First-principles data

Crystal	Space group	Theory	Remark	E_mix (ref. Cu2SiS3 and Cu2SiTe3, both Imm2) [meV per atom]
Cu2SiTe2S	Cm	vdW-DF-cx	doubtful: it includes the strain energy of another functional's geometry	56.14